Computed values

Task: estimate the DFT-r2SCAN result for an O atom (neighbours Ga at 1.91 Å (which has 4 O), Ga at 1.96 Å (5 O), Ga at 1.97 Å (3 O), In at 2.47 Å (6 O); 3.25 Å from the defect) at an O vacancy (charge 0; the missing O was bonded to 1 Ga and 3 Zn; nearest metals Ga at 1.5 Å, Zn at 1.5 Å, Zn at 2.6 Å, Zn at 2.7 Å and Ga at 3.6 Å) in InGaZnO4 in the amorphous state (remark: not checked against measurements; a learned potential made the glass; with the core hole its sign may differ).
Answer: initial-state O 1s core-level shift (CLS) from the mean O binding energy in the defect-free film 0.16 eV and initial-state O 1s core-level shift (CLS) from the same atom's binding energy in the pristine structure -0.29 eV